diamond cubic Si in No. 227, pair made of C in an interstitial position and F in an interstitial position, charge 0, spin 1/2, about Cs symmetry, nucleus: Si with 1 C at 1.85 Å and 3 Si at 2.34 to 2.46 Å, 1.85 Å from the atom with the most spin; DD-PBE0 on HSE06 geometries (remark: sensitive to the k-mesh; the isotropic part lacks core polarization); isotropic hyperfine interaction with the ²⁹Si nucleus: 25.6 MHz; axial component b of the ²⁹Si hyperfine tensor (A∥ = a + 2b): -0.19 MHz